First-principles data

r²SCAN+rVV10 gives triclinic TlSnS3 in P-1 a dNN(S–S) of 2.09 Å, a dNN(Sn–S) of 2.42 Å and a dNN(Tl–S) of 3.20 Å. r2SCAN meta-GGA gives FePt6Cu5 in Immm a V/N of 13.6 A^3/atom.